DFT results

Compound  System  Theory  Remark  Result
gaseous [CuH]2  name: copper monohydride dimer  PBE0-D3(BJ)//ωB97X-D3(BJ)  not checked against measurements  adiabatic ionisation potential (AIP) for forming the rearranged cation 7.74 eV; vertical electron affinity (VEA) 1.38 eV; adiabatic electron affinity Eea 1.44 eV; first VDE of the corresponding monoanion 1.52 eV
gaseous Sn(CH2tBu)Cl2  name: dichloro(neopentyl)tin  ωB97M-V//ωB97X-D3(BJ)  not checked against measurements  adiabatic ionization energy 7.35 eV
gaseous Pd(O2CH)  name: (formato)palladium  CCSD(T)//ωB97X-D3(BJ)  not checked against measurements; spin-contaminated  adiabatic ionization energy 8.98 eV
gaseous NbF4(CO)  name: carbonyltetrafluoroniobium  ωB97M-V//ωB97X-D3(BJ)  not checked against measurements  adiabatic ionization energy 7.89 eV